First-principles data

We ran r²SCAN on a Si dangling bond (backed by three Si, a centre of the Pb family) with added H near the interface of SiO2-covered Si(110) capped with HfO2 (interface 1 (SiO2 on the upper Si(110) face), 0.9 Å into the Si) (remark: one site in one model; this method missed its lab check) and found that its equilibrium Si-H bond length, charge state 0 is 1.465 angstrom, its harmonic Si-H stretch frequency at charge 0 is 2350 cm-1, its anharmonic Si–H stretching frequency, charge state 0 is 2294 cm-1, its harmonic ω(Si-D) at charge state 0 is 1691 cm-1 and its anharmonic Si-D LVM wavenumber, q = 0 is 1662 cm-1.

When a regular Si-Si bond with added H and F near the interface of SiO2 on Si0.75Ge0.25(001) strained to Si (z = 1.6 Å into Si0.75Ge0.25, with z = 0 at interface 1) is calculated with r²SCAN (remark: one site in one model; its depth differs with its charge; this method missed its lab check), the equilibrium Si-H bond length, charge state 0 is 1.492 angstrom, the harmonic Si-H stretch frequency at charge 0 is 2140 cm-1, the anharmonic Si–H stretching frequency, charge state 0 is 2060 cm-1, the harmonic ω(Si-D) at charge state 0 is 1540 cm-1 and the anharmonic Si-D LVM wavenumber, q = 0 is 1498 cm-1.